Q: What does HSE06 give for the Rh_{C} defect in cubic diamond (carbon) (N↑ − N↓ equivalent to 0 μB at q = +1 and 1 μB at q = 0) (remark: such values missed their lab check)?
A: The relaxation energy (charge +1, from the geometry of charge 0) is 0.32 eV, the Huang Rhys factor (charge +1, from the geometry of charge 0) is 8.7, the effective phonon energy (charge +1, along the +1/0 configuration coordinate) is 37 meV, the relaxation energy (charge 0, from the geometry of charge +1) is 0.30 eV, the Huang Rhys factor (charge 0, from the geometry of charge +1) is 8.6 and the effective phonon energy (charge 0, along the +1/0 configuration coordinate) is 35 meV.

Task: estimate the B3LYP-D4/C-PCM result for the second intermediate in the aqueous oxidation of the In-As bond of In(OH)2(H2O)-AsH2 (a cluster model of InAs) by H2O2 (1 further explicit water, etchant at 1 mol/L, multistep oxidation; at this point: with the bond whole and a new group other than water on the metal after the oxidant has split).
Answer: In-As distance (bond to the leaving group) 2.729 Å

Task: estimate the HSE06 result for near-interface C_O plus H in an a-HfO2/a-In3GaZn2O8 stack (at a depth of 6.4 Å in amorphous In3GaZn2O8 from interface 2) (remark: one site in one model; shallow levels aren't counted; the passivant doesn't stay bonded at the defect; includes a wider rearrangement of the stack).
Answer: stable charge across the gap of amorphous In3GaZn2O8 7 e

Task: estimate the r²SCAN with half a core hole result for an O atom (neighbours Zn at 1.88 Å (which has 4 O), Ga at 1.88 Å (4 O), Ga at 1.90 Å (5 O); 2.03 Å from the defect) at an O vacancy (charge +2; the missing O was bonded to 1 In, 2 Ga and 1 Zn; nearest metals Ga at 1.9 Å, Zn at 2.2 Å, In at 2.3 Å, Ga at 2.4 Å and Ga at 3.5 Å) in amorphous indium gallium zinc oxide with an atomic ratio of In:Ga:Zn = 1:4:1 (convolved with a 1 eV broadening function, energies calibrated on the observed peak of ZnO) (remark: such values missed their lab check; a learned potential made the glass; includes a lasting rearrangement of the glass).
Answer: onset of the O K-edge absorption (where the cross-section reaches 0.25 Mb) 532.66 eV, centroid of the O K-edge absorption (over 528 to 548 eV) 539.09 eV, peak energy of the O K-edge absorption (1st of 4 peaks) 534.9 eV, peak energy of the O K-edge absorption (2nd of 4 peaks) 538.5 eV, peak energy of the O K-edge absorption (3rd of 4 peaks) 540.8 eV and peak energy of the O K-edge absorption (4th of 4 peaks) 542.6 eV

Q: What does ωB97M-V/SMD//B3LYP-D4 give for the aqueous cleavage of the Sc-O bond of ScCl2(H2O)-OSc(OH)2(H2O) (a cluster model of Sc2O3) by HF (3 further explicit waters, etchant at 1 mol/L, a path on which the metal first binds the new group) (remark: this method missed its lab check; includes the metal's uptake of water; the metal may hold too few waters; forms with a further bridge, which can be much lower, were left out)?
A: The Gibbs energy of the reactant complex relative to the separated reactants (25 °C) is -102.0 kJ/mol, the Gibbs energy of the first transition state relative to the separated reactants (Sc-F forms, 25 °C) is -79.9 kJ/mol, the Gibbs energy of the intermediate relative to the separated reactants (with the bond whole and a new group other than water on the metal, 25 °C) is -156.9 kJ/mol, the Gibbs energy of the second transition state relative to the separated reactants (Sc-O breaks, 25 °C) is -99.7 kJ/mol and the Gibbs energy of the product complex relative to the separated reactants (25 °C) is -116.5 kJ/mol.

Task: estimate the HSE06 result for the Al_{Zr}–C_{O} center in m-zirconia (charge +2, spin 1/2, on the O site with 3 Zr at a mean 2.09 Å, about C1 symmetry, nucleus: O with 1 C at 1.34 Å and 2 Zr at 2.10 to 2.36 Å, 1.34 Å from the atom with the most spin).
Answer: net p spin on the atom (in its PAW sphere) 0.078 electrons

Task: estimate the detailed balance with unit sticking on optB88-vdW//rev-vdW-DF2 result for HCHO adsorbed on Al/Cu-terminated θ-CuAl2(101) (remark: the same calculation in rev-vdW-DF2 missed its lab check on binding energies).
Answer: log10 of the desorption rate constant in s⁻¹ (200 °C) 0.3, log10 of the desorption rate constant in s⁻¹ (300 °C) 3.2 and log10 of the desorption rate constant in s⁻¹ (400 °C) 5.2

Task: estimate the transition-state theory with Eckart tunneling on PW6B95-D3(BJ)//ωB97X-D3(BJ) result for the gas-phase abstraction GeCl2 + SiCl3 → GeCl + SiCl4 (remark: overstated, as the saddle lies below the reactants).
Answer: log10 of the rate constant in cm³ molecule⁻¹ s⁻¹ (100 °C, high-pressure limit) -10.8, log10 of the rate constant in cm³ molecule⁻¹ s⁻¹ (200 °C, high-pressure limit) -11.7, log10 of the rate constant in cm³ molecule⁻¹ s⁻¹ (300 °C, high-pressure limit) -12.3 and log10 of the rate constant in cm³ molecule⁻¹ s⁻¹ (400 °C, high-pressure limit) -12.6

Q: What does r2SCAN give for polar orthorhombic (Pca21) HfO2 with Y on 12.5% of the cation sites and compensating vacancies on 3.12% of the O sites ((111) film at 0% biaxial strain, one quasi-random Hf28Y4O62 cell, lowest unconstrained path found for polarization reversal in 32 formula units) (remark: not checked against measurements)?
A: The switching barrier is 37.2 meV per formula unit.

Q: What does PBEsol on HSE06 geometries give for Ca on Y's site next to N on O's site in cubic Y2O3 in Ia-3 (charge -1, spin 1/2, on the Y site with 6 O at a mean 2.28 Å, about C1 symmetry, nucleus: Ca with 5 O at 2.29 to 2.41 Å and 1 N at 2.51 Å, part of the defect, 2.51 Å from the atom with the most spin) (remark: the isotropic part lacks core polarization)?
A: The isotropic ⁴³Ca hyperfine coupling a is -7.09 MHz and the axial ⁴³Ca hyperfine coupling b (A∥ = a + 2b) is -3.13 MHz.

Task: estimate the rev-vdW-DF2 result for the band of the Si-O stretch of OH bonded to Si (mixed with the bend of OH bonded to Si; motion of the slab's own bonds; the lower in wavenumber of 2 such; 3 modes per cell) at the reacting site after the step O-MoOCl3* + H → O-MoOCl2* + HCl (earlier: MoOCl4 binds at O-H and loses Cl as HCl) on alpha-cristobalite SiO2 (101) surface carrying 4.9 × 10¹⁴ single silanols/cm² (lateral cell size 1.6 nm²) (remark: not checked against measurements; the product may have lower forms).
Answer: infrared intensity (per cell, field normal to the surface) 14 km/mol

Task: estimate the PBE0-D3(BJ)//ωB97X-D3(BJ) result for the product complex of the gas-phase abstraction Sc(N(CH3)2)3 + NH2 → Sc(CH3NCH2)(N(CH3)2)2 + NH3 (doublet) (remark: not checked against measurements).
Answer: enthalpy at 298 K relative to the separated reactants -196.9 kJ/mol

Task: estimate the HSE06 result for the Zr_{Sc}–H_{i} center in cubic scandium oxide (ground-state structure at each charge state q) (remark: the pair may not be bound; not checked against measurements).
Answer: relaxation volume (charge -2, Fermi level at the valence band top) 10.2 Å³, relaxation volume (charge -2, Fermi level at the conduction band bottom) 7.6 Å³, slope of the formation energy with tensile biaxial strain in the (001) plane (charge -2, Fermi level at the valence band top, minimum over orientations) -137 meV/%, slope of the formation energy with tensile biaxial strain in the (001) plane (charge -2, Fermi level at the valence band top, maximum over orientations) -126 meV/%, slope of the formation energy with tensile strain under uniaxial stress along [110] (charge -2, Fermi level at the valence band top, minimum over orientations) -71 meV/% and slope of the formation energy with tensile strain under uniaxial stress along [110] (charge -2, Fermi level at the valence band top, maximum over orientations) -25 meV/%

Q: What does r2SCAN give for Sb on N's site in NbN in P-6m2 (rich limits set by the pure elements or spontaneous vacancies, ignoring other compounds) (remark: not checked against measurements)?
A: The solution energy (Nb-rich, Sb from bulk Sb) is 7.64 eV and the solution energy (N-rich, Sb from bulk Sb) is 10.30 eV.

Task: estimate the r²SCAN+rVV10 result for zinc blende GaN with Li on 12.5% of the cation sites and Ta on 12.5% of the cation sites (stress-free, one quasi-random Ga36Li6Ta6N48 cell).
Answer: mean Bader charge of Ga 1.64 e, mean Bader charge of Ta 2.47 e, mean Bader charge of Li 0.88 e and mean Bader charge of N -1.65 e

Task: estimate the r²SCAN on r²SCAN+rVV10 geometries result for the reaction Si-O + CH3OH → Si-OCH3 + H-O of one molecule with one Si-O bond in B/P co-doped amorphous silica (3 B and 2 P per 14 Si, Si28B6P4O75 supercell) (one site selected for a low-lying product, d(Si–O) = 1.64 Å, ∠Si–O–P = 137°, attacked Si with 4 O neighbors, leaving O with 1 P and 1 Si) (remark: not checked against measurements; the glass is a bond-switching model).
Answer: energy of the molecule beside the bond before it reacts (relative to the free gas and the empty glass) -0.26 eV

Q: What does PBEsol ΔSCF on r²SCAN geometries give for a Hf atom (bonded to 6 O at 1.99 to 2.63 Å; bonded to the added O; 2.5 Å into the monoclinic HfO2(010) from the electrode's outer plane) at interstitial O (1.5 Å outside the electrode's outer plane) in a stack of monoclinic HfO2(010) between Mo(110) electrodes (remark: atoms' shifts narrowly missed their lab check; one small model of the interface; without the defect, a final state screened by an electron from the metal, up to 1 eV under the poorly screened one; a final state screened by an electron from the metal, up to 1 eV under the poorly screened one; the frozen core made Hf's shifts 21% too large in test molecules)?
A: The core-level Hf 4f binding-energy shift (relative to the same atom without the defect) is 0.22 eV, the initial-state part of the Hf 4f shift (relative to the same atom without the defect) is 0.13 eV and the final-state (screening) part of the Hf 4f shift (relative to the same atom without the defect) is 0.09 eV.

Q: What does HSE06 (partly with r²SCAN force constants) + T-matrix and Boltzmann transport give for the Cd_{Si} defect in zinc-blende Ge0.5Si0.5 (ordered model, q = -2, n_def = 1×10²⁰ cm⁻³, T = 300 K, BTE-RTA without phonon-carrier scattering) (remark: the same calculation in r2SCAN missed its lab check on dopants that give free carriers; the real, disordered material conducts heat much less well)?
A: The phonon frequency (below which 50% of the heat is carried) is 1.3 THz and the phonon mean free path (below which 50% of the heat is carried) is 530 nm.

Task: estimate the HSE06 on r²SCAN geometries result for a Zn atom (bonded to 4 O; 3.86 Å from the defect) at an O vacancy holding one H (charge -1; as H on metal; the missing O was bonded to 3 In and 1 Zn; nearest metals In at 1.9 Å, Zn at 2.2 Å, In at 2.3 Å, In at 2.5 Å and Ga at 3.2 Å) in amorphous indium gallium zinc oxide with an atomic ratio of In:Ga:Zn = 4:1:1 (remark: such values missed their lab check; a learned potential made the glass; it may ionize in a larger cell; metals trap two of the electrons, and in HSE06 such forms are almost never as stable as charge +1).
Answer: quadrupole coupling C_Q of ⁶⁷Zn -28.7 MHz

Task: estimate the DD-r²SCAN + one-dimensional multiphonon theory with HSE06 coupling result for Ir on Si's site in diamond cubic Si in Fd-3m (net spin 0 μB at charge +1 and 1 μB at charge 0) (remark: from an extrapolated curve; other routes probably dominate; such values missed their lab check badly, and real capture can be far faster).
Answer: direct multiphonon capture cross-section at 300 K (electron capture at charge +1) 2.5e-18 cm² and direct multiphonon capture cross-section at 300 K (hole capture at charge 0) 6.1e-21 cm²

Q: What does r2SCAN give for diffusion of the interstitial C along the coincidence interface of tetragonal MoSi2(110) with bcc Ta(110) (near-coincidence match 3:7, rotated through 24.7°, Ta layer strained in plane by 1.4% and -3.1%) (remark: this method missed its lab check; an idealized interface; the defect probably lies lower away from the interface)?
A: The segregation energy from the same defect in bulk MoSi2 (negative if bound) is -4.91 eV.

Q: What does HSE06 on r²SCAN geometries give for Li interstitial at the C-core 30° basal Shockley partial dislocation in silicon carbide in P63mc (4H polytype, Burgers vector 1/3⟨1-100⟩, line along ⟨11-20⟩, glide plane (0001), core structure: glide set, with its core atoms paired along the line, one defect per 12.3 Å of line) (remark: the same calculation in r2SCAN missed its lab check in Si)?
A: The binding energy to the dislocation (positive if they attract, Fermi level 0.46 eV above the valence band) is 0.50 eV and the binding energy to the dislocation (positive if they attract, Fermi level 2.39 eV above the valence band) is 1.91 eV.

Q: What does PBEsol give for Hf0.25Zr0.75O2 (polar orthorhombic Pca2₁) doped with Sr on 3.12% of the cation sublattice and charge-balanced by vacancies on 1.56% of O sites (0 GPa, one Zr24Hf7SrO63 quasirandom supercell, spatially uniform +P to −P switching, tetragonal pathway) (remark: not checked against measurements)?
A: The switching barrier is 42.5 meV per formula unit, the energy of the reversed state relative to the start, with the dopants left in place is 24.7 meV per formula unit and the spontaneous polarization (half the charge switched along c) is 49.0 μC/cm².

Q: What does HSE06 give for a Ga dangling bond (backed by two As and one O) with Ge in place of the Ga near the interface of Al2O3 on cation-terminated In0.5Ga0.5As(001) (0.3 Å from interface 2 on the In0.5Ga0.5As side, bottom cation-terminated In0.5Ga0.5As(001) surface in contact with Al2O3) (remark: one site in one model; a hybrid's energy for a metal is a doubtful reference; not checked against measurements)?
A: The passivation reaction energy (negative if exothermic) exchanging atoms with Ge and α-Ga (Fermi level at mid-gap of In0.5Ga0.5As) is 0.97 eV.

Q: What does G0W0@ωB97X-D3(BJ)//ωB97X-D3(BJ) give for gaseous Ru(OAc)2 (name: bis(acetato)ruthenium) (remark: not checked against measurements)?
A: The binding energy of occupied level 7 (counted from the highest, with levels of like energy grouped) is 11.3 eV, the binding energy of occupied level 8 (counted from the highest, with levels of like energy grouped) is 11.5 eV, the binding energy of occupied level 9 (counted from the highest, with levels of like energy grouped) is 12.1 eV, the binding energy of occupied level 10 (counted from the highest, with levels of like energy grouped) is 12.5 eV, the binding energy of occupied level 11 (counted from the highest, with levels of like energy grouped) is 12.8 eV and the binding energy of occupied level 12 (counted from the highest, with levels of like energy grouped) is 14.2 eV.

Q: What does rev-vdW-DF2 give for an ordered monolayer of the amine C10H6F17N (R-NH2 → RNH2*, R = 1H,1H,2H,2H-perfluorodecyl) on bare tetragonal SrTiO3(001), TiO2-ended (2.2 molecules per nm², 2 per cell) (remark: this kind of calculation missed its lab check; such tilts were far too large)?
A: The mean tilt of the tails from the surface normal is 57 degrees.

Q: What does optB88-vdW//rev-vdW-DF2 give for SiH2I2 on MnP-type RhSi(011) (axes b < a < c), Si termination, precovered with 8.2 I per nm² (simulation cell of 1.58 nm² in the surface plane) (remark: the same calculation in rev-vdW-DF2 missed its lab check on clean surfaces)?
A: The adsorption energy (negative if bound) is -0.67 eV.

Task: estimate the HSE06 result for a Si dangling bond (backed by three O) with added SH near the interface of nitrided SiO2 on Si(001) (at a depth of 5.9 Å in amorphous SiO2 from interface 1) (remark: one site in one model; the site was built around H, so may be tight; a lower structure may be missing; not checked against measurements).
Answer: binding energy (positive if bound) relative to a free SH radical (charge 0 before and after) 2.30 eV, binding energy (positive if bound) relative to a free SH radical (Fermi level at the VBM of Si) 2.12 eV, binding energy (positive if bound) relative to a free SH radical (Fermi level at mid-gap of Si) 2.30 eV and binding energy (positive if bound) relative to a free SH radical (Fermi level at the CBM of Si) 2.30 eV

Task: estimate the HSE06 result for C on N's site next to Ca on Al's site in wurtzite AlN in P63mc (charge +1, spin 1/2, about Cs symmetry, nucleus: Al with 4 N at 1.85 to 1.91 Å, 1.91 Å from the atom with the most spin, mean of 2 alike) (remark: this charge is never the stable one).
Answer: net spin on the atom (in its Voronoi cell) -0.005 electrons, net s spin on the atom (in its PAW sphere) -0.003 electrons, net p spin on the atom (in its PAW sphere) -0.006 electrons and net d spin on the atom (in its PAW sphere) 0.003 electrons

Task: estimate the r²SCAN+rVV10 on rev-vdW-DF2 geometries result for an ordered monolayer of the phosphonic acid C8H19O3P (R-PO(OH)2 → RPO3* + H2, R = octyl) on bare Rh(111) (3.22 molecules per nm², 1 per cell) (remark: this kind of calculation missed its lab check; such changes were mostly too negative).
Answer: change in work function on coating -0.69 eV

Q: What does r²SCAN ΔSCF give for an N atom (bonded to 5 Ti at 2.05 to 2.15 Å and 1 Al at 2.32 Å; bonded to the added Al; in the electrode's outer plane) at Al on Zr's site (2.4 Å into the monoclinic ZrO2(010) from the electrode's outer plane) in a stack of (010)-oriented monoclinic ZrO2 between two (001)-oriented TiN electrodes (remark: atoms' shifts narrowly missed their lab check; one small model of the interface; the stack has a lower, rebuilt form; includes a wider rearrangement of the stack; the stack's own moments are left out)?
A: The core-level N 1s binding energy (from the Fermi level, calibrated to one measured line) is 396.82 eV and the core-level N 1s binding-energy shift (relative to the mean line inside the electrode without the defect) is -0.22 eV.

Task: estimate the HSE06 result for the Cl_{O}–La_{Al} center in α-alumina (charge 0, spin 1/2, about C1 symmetry, nucleus: Al with 6 O at 1.85 to 2.11 Å, 2.95 Å from the atom with the most spin) (remark: this charge is never the stable one; the isotropic part lacks core polarization).
Answer: isotropic ²⁷Al hyperfine coupling a 543 MHz and axial ²⁷Al hyperfine coupling b (A∥ = a + 2b) 15.3 MHz